Calculated properties

TlGeVI6 in P312 / r2SCAN + spin-orbit coupling / μ_orb of I (spins ∥ c) 0.019 Bohr magnetons / I orbital magnetic moment (spin quantization axis along b) 0.018 Bohr magnetons
MnRh4Ga5 in P4/mmm / r2SCAN + spin-orbit coupling / μ_orb of Mn (spins ∥ c) 0.027 Bohr magnetons / orbital magnetic moment of manganese with spins along the a axis 0.007 Bohr magnetons
YMn2PN in Cmcm / r2SCAN + spin-orbit coupling / orbital magnetic moment of manganese with spins along the a axis 0.007 Bohr magnetons / Mn orbital magnetic moment (spin quantization axis along b) 0.014 Bohr magnetons
CrAl4 in I4/m / r2SCAN + spin-orbit coupling / μ_orb of Cr (spins ∥ c) -0.004 Bohr magnetons / orbital magnetic moment of chromium with spins along the a axis -0.007 Bohr magnetons
TaV2Se4S2 in P3m1 / r2SCAN + spin-orbit coupling / orbital magnetic moment of tantalum with spins along the a axis -0.017 Bohr magnetons
Sr4Y2Cu4Fe2O15 in Fmmm / r2SCAN + spin-orbit coupling / orbital magnetic moment of iron with spins along the a axis -0.001 Bohr magnetons / Fe orbital magnetic moment (spin quantization axis along b) 0.013 Bohr magnetons
V2Pd9Zn in P4/mmm / r2SCAN + spin-orbit coupling / μ_orb of V (spins ∥ c) 0.007 Bohr magnetons / orbital magnetic moment of vanadium with spins along the a axis 0.011 Bohr magnetons
MnCu4Au in Cmmm / r2SCAN + spin-orbit coupling / orbital magnetic moment of manganese with spins along the a axis 0.002 Bohr magnetons / Mn orbital magnetic moment (spin quantization axis along b) -0.006 Bohr magnetons
La2ZnMnO6 in R-3 / r2SCAN + spin-orbit coupling / μ_orb of Mn (spins ∥ c) -0.015 Bohr magnetons / orbital magnetic moment of manganese with spins along the a axis -0.013 Bohr magnetons
Ta6Cr5Ru in Immm / r2SCAN + spin-orbit coupling / Ru orbital magnetic moment (spin quantization axis along b) 0.009 Bohr magnetons / orbital magnetic moment of ruthenium with spins along the a axis 0.009 Bohr magnetons
Li2CrZrS4 in P2/m / r2SCAN + spin-orbit coupling / orbital moment per Cr atom for M ∥ [1 0 0.62] -0.021 Bohr magnetons / orbital moment per Zr atom for M ∥ [1 0 0.62] -0.003 Bohr magnetons
Ta5MnRu6 in Immm / r2SCAN + spin-orbit coupling / μ_orb of Mn (spins ∥ c) 0.019 Bohr magnetons / orbital magnetic moment of manganese with spins along the a axis 0.020 Bohr magnetons